ZnGaAlO4 [I-4, tetragonal] by HSE -> ρ 4.286 g cm⁻³, mean nearest-neighbor separation 1.811 Å, cell parameter a 4.495 Å, lattice parameter c 8.669 Å, mean separation ⟨d⟩ between oxygen and its 3 closest neighbors 1.866 Å